First-principles data

formula, symmetry, system, functional, remark, substitution energy [eV]
trigonal NbGe₂, P3₂12, "Au on the Ge site, 1/18 substitution", r2SCAN+SOC, doubtful: it includes the strain energy of another functional's geometry, 0.70
tetragonal CaAg₅F₈, I4̄, "C on the F site (2-fold site), 1/16 substitution", DFT-LDA, doubtful: it includes the strain energy of another functional's geometry, 4.53
Cs2Ge3Te5, C2/m, "Ba substituting for Cs, 1 in 6", DFT-LDA, -, -1.24
NiSeO4, Cmcm, "Te substituting for Se, 1 in 6", r2SCAN meta-GGA, doubtful: two programs disagree under PBEsol, -0.39
orthorhombic Mg₅Sc₆Al, Cmmm, "Zn on the Mg site (next to 6 Mg and 8 Sc), 1/15 substitution", HSE06 hybrid DFT, -, -0.53
trigonal In₂Al₂As₃Sb, P3m1, "Bi on the Sb site, 1/4 substitution", PET-OMAD-S (machine-learned potential), -, 0.52
D019 Ti₃Al, -, "Cu on the Al site, 1/12 substitution", MACE-MPA-0 (machine-learned potential), -, 1.32
orthorhombic Bi₂OS₂, Ibam, "As on the Bi site, 1/12 substitution", PET-MAD-S 1.6 (machine-learned potential), -, 0.41
MgCdHg3Te5, Cm, "P substituting for Te (next to 3 Cd and 1 Hg), 1 in 15", rSCAN, doubtful: it includes the strain energy of another functional's geometry, 1.44
rhombohedral Ga₂Al₄As₅Sb, R3, "Si on the Ga site (next to 4 As), 1/8 substitution", DFT-LDA, doubtful: it includes the strain energy of another functional's geometry, 1.44
rhombohedral Ga₂Al₃As₂Sb₃, R3m, "In on the Al site (next to 3 As and 1 Sb), 1/12 substitution", r2SCAN+SOC, -, 0.15
monoclinic Mg₆ZnAl, C2/m, "Li on the Zn site, 1/4 substitution", SG4, -, -0.09
orthorhombic MoPt₂, Cmcm, "W on the Mo site, 1/12 substitution", PET-MAD-S 1.6 (machine-learned potential), -, 0.11
4Hb-TaS₂, P6₃/mmc, "Br on the S site (site 1 of 2), 1/24 substitution", r2SCAN+D3(BJ), -, 0.29
rhombohedral In₄Ga₂AlP₇, R3m, "Mg on the In site (site 3 of 4), 1/12 substitution", r2SCAN meta-GGA, -, 0.25
Pd2Si, P31m, "Li substituting for Si (site 2 of 2), 1 in 9", HSE06 hybrid DFT, doubtful, 0.98
orthorhombic CaGe₂O₅, -, "Nb on the Ge site (6-fold site), 1/8 substitution", DFT (PBEsol), -, -1.72
tetragonal Zr₂Si, I4/mcm, "Sb on the Zr site, 1/16 substitution", HSE06 hybrid DFT, doubtful: it includes the strain energy of another functional's geometry, 1.34
monoclinic Se₂S, P2₁, "Sb on the Se site (site 2 of 2), 1/24 substitution", DFT-LDA, doubtful: it includes the strain energy of another functional's geometry, 0.51
cubic Rb₂LiInF₆, Fm3̄m, "Sr on the Rb site, 1/8 substitution", DFT-LDA, doubtful: it includes the strain energy of another functional's geometry, -0.42
2H epsilon-GaSe, -, "Sn on the Se site (site 1 of 2), 1/16 substitution", r2SCAN+D3(BJ), doubtful, 3.20
tetragonal GaAl₄P₄As, I4̄, "Te on the P site, 1/16 substitution", HSE06 hybrid DFT, doubtful: it includes the strain energy of another functional's geometry, 1.67
monoclinic Ga₃PAsSb, P2₁, "Te on the Sb site, 1/8 substitution", DFT-LDA, doubtful, 0.18
β-As₂Te₃, -, "Cd on the As site, 1/14 substitution", mBEEF, doubtful: it includes the strain energy of another functional's geometry, -0.44
hexagonal Sc₅Sn₃, P6₃/mcm, "Ga on the Sn site, 1/12 substitution", r2SCAN+SOC, doubtful: it includes the strain energy of another functional's geometry, 0.37
trigonal NbW₃Mo₂C₃, P3m1, "Mn on the Nb site, 1/4 substitution", MACE-MPA-0 (machine-learned potential), -, 1.04
Rb2CdPb, Cmcm, "Bi substituting for Pb, 1 in 8", DFT (PBEsol), doubtful, -0.62
tetragonal MgCr₂Te₄, I4₁/amd, "Zn on the Cr site, 1/8 substitution", HSE06 hybrid DFT, doubtful: it includes the strain energy of another functional's geometry, 1.32
chalcopyrite CuInSe₂, I4̄2d, "Au on the Cu site, 1/8 substitution", DFT-LDA, doubtful: it includes the strain energy of another functional's geometry, 0.72
ThSi2-type YSi₂, -, "La on the Y site, 1/10 substitution", AM05, doubtful: it includes the strain energy of another functional's geometry, -0.22
3R-AgInO₂, -, "vanadium on the In site, 1/7 substitution", r2SCAN meta-GGA, doubtful, -1.75
triclinic V₂MoSe₆, P1̄, "W on the Mo site, 1/4 substitution", rVV10, -, 0.43